Task: estimate the r2SCAN+rVV10 result for C9H10EuN3O9 in P-1.
Answer: electron effective mass at 2° from [10−1] 6.6 mₑ

Task: estimate the r²SCAN result for VCuSb in #139.
Answer: average atomic basin volume of vanadium from Bader analysis 11.6 Å3, average atomic basin volume of copper from Bader analysis 14.3 Å3 and average atomic basin volume of antimony from Bader analysis 24.4 Å3

Task: estimate the r²SCAN result for ScTi3Cu2 in #99.
Answer: Drude plasma frequency 3.20 eV, rms Fermi velocity ⟨v_F²⟩^(1/2) 2.98 ×10⁵ m/s, ρ_0 × λ 15.5 ×10⁻¹⁶ Ω m², minimum unscreened plasma frequency 1.57 eV, max. plasma freq. 3.76 eV and resistivity–mean free path product along the best axis 11.1 ×10⁻¹⁶ Ω m²

Q: What does r2SCAN+rVV10 give for C20H22CuN4O8 in #2?
A: The μ_Cu is 0.71 μB.

Task: estimate the r²SCAN result for Co5SiB2 in I4/mcm.
Answer: μ_0M 0.86 T and spin polarization at the Fermi level -3 %

Task: estimate the r2SCAN+rVV10 result for Cs3In2P3 in #11.
Answer: formation enthalpy -0.56 eV per atom

Q: What does r²SCAN give for MgCuAg2 in #225?
A: The Drude plasma frequency is 8.95 eV, the rms Fermi velocity ⟨v_F²⟩^(1/2) is 12.9 ×10⁵ m/s and the ρ_0 × λ is 8.04 ×10⁻¹⁶ Ω m².

Q: What does r²SCAN give for Sr2Cu2Sn in Immm?
A: The average atomic basin volume of strontium from Bader analysis is 20.4 Å3, the average atomic basin volume of copper from Bader analysis is 22.9 Å3 and the average atomic basin volume of tin from Bader analysis is 37.6 Å3.

Task: estimate the r2SCAN+rVV10 result for C2H8Co2O8P2 in #14.
Answer: elastic modulus c46 -0.7 GPa

Q: What does r²SCAN give for HfZr2NiIr2Ga3 in #38?
A: The DOS(E_F) (with SOC) is 0.31 per eV per atom.

Q: What does r2SCAN+rVV10 give for C8H12ClCu in #2?
A: The electron effective mass is 3.50 mₑ.

Task: estimate the r²SCAN result for Y2Ni2In in P4/mbm.
Answer: CIE 1976 lightness 79, redness (a*) 2, b* 2 and CIELAB chroma 3

Task: estimate the r2SCAN+rVV10 result for CuC3N3H4Br in #2.
Answer: elastic modulus c24 -2.3 GPa, elastic modulus c25 -2.2 GPa, elastic modulus c26 1.8 GPa, elastic modulus c34 2.4 GPa, elastic modulus c35 23.0 GPa and elastic modulus c36 1.2 GPa

Task: estimate the r²SCAN result for IrPd4Pt15 in #123.
Answer: magnetic moment per atom 0.19 μB per atom

Q: What does r²SCAN give for MgZnO2 in R-3m?
A: The pressure derivative of the band gap is 39.0 meV/GPa, the calculated slope of E_g versus the natural logarithm of volume is -6.98 eV, the calculated logarithmic volume derivative of the minimum direct bandgap is -7.54 eV and the inverse volume compressibility is 179 GPa.

Q: What does r²SCAN give for YCo4Sn12 in #204?
A: The DOS(E_F) (with SOC) is 0.53 per eV per atom.